| crystal | symmetry | case | method | result |
|---|---|---|---|---|
| Y3ScO6 | R-3 | Zr on Sc's site, site 3b at 0 0 0.5, in the growth that favours it most | r2SCAN with HSE06 band edges | energy of formation for net charge +1 with the electron chemical potential at the VBM -4.50 eV; energy of formation for net charge 0 with the electron chemical potential at the VBM 0.74 eV; energy of formation for net charge -1 with the electron chemical potential at the VBM 6.22 eV; energy of formation for net charge -2 with the electron chemical potential at the VBM 12.16 eV; energy of formation for net charge -3 with the electron chemical potential at the VBM 18.28 eV |
| La21Mn8Sn7C12 | Fm-3m | (111) facet, La termination above Mn | r2SCAN | vacuum work function 2.43 eV |
| AgSnVO5 | C2/c | (100) facet, O termination above O and AgSnVO | r2SCAN | theoretical Eg,surf 1.37 eV |
| FeSbSe | P2_1/c | Br-on-Se substitution, growth conditions giving the lowest defect formation energy | r2SCAN with HSE06 band edges | formation energy (EF = Eg/2) 1.24 eV |
| orthorhombic Ni3Sn2 | - | (101) facet, NiSn termination above 2 Ni | r2SCAN | vacuum work function 4.59 eV |
| YCu7O12 | Im-3 | (100) facet, YCu3O4 termination above 2 O and, on the other side, 2 O termination above 2 O and 4 Cu | r2SCAN | mean surface energy γ 1.52 J m-2; directionally averaged mean tensile surface stress f 1.5 N/m |
| SrLaGaS4 | P2_1/m | (010) facet, S termination above SrLaGaS2, from the bulk band edges | r2SCAN+rVV10 | electron affinity 4.07 eV |
| Sc4InN3 | P63/mmc | (10-10) surface, ending in In (out of Sc2InN2) over 2 Sc (out of Sc4N2), 2 N (out of Sc2InN2), Sc2In (out of Sc2InN2), Sc2N2 (out of Sc4N2), Sc2N2 (out of Sc2InN2) and Sc2InN2 | r2SCAN | vacuum work function 3.05 eV |